Calculated properties

| crystal | space group | case | theory | computed band gap E$_{g}$ [eV] | measured |
|---|---|---|---|---|---|
| tetragonal barium tin tetrafluoride | - | two-dimensional crystal, 1-layer-thick film | PBE+D3(BJ) | 4.15 | - |
| (0001) alpha-quartz germanium(IV) oxide surface | P3$_{2}$21, trigonal | film thickness 7.7 Å | HSE06@PBE | 4.31 | bulk GeO2 (hexagonal, quartz type, P3121): band gap = 6.6 eV |
| Sb$_{4}$Se$_{3}$Te$_{3}$ | Pm, monoclinic | two-dimensional crystal, 2-layer-thick film | PBE+D3(BJ) | 0.28 | bulk Sb2Se1.5Te1.5 (alloy): optical gap = 0.09 eV (optical properties) |
| MoO3-II | P21/m | - | DFT-r2SCAN | 2.06 | MoO3 (α): band gap = 3.0 eV (approximate, reported values vary from 2.7 to 3.2 eV) |